DFT results

Formula  Symmetry  Theory  Phonon cut-off frequency ν_max [cm^-1]  Frequency of the highest longitudinal optical (LO) mode at the Γ point [cm^-1]  Average phonon frequency [cm^-1]  TD derived from the average phonon frequency [K]  Largest phonon DOS gap [cm^-1]  Zero-point energy [meV per atom]
IrSbSe4  C2/m  r2SCAN+rVV10  245  243  161  308  0  29.9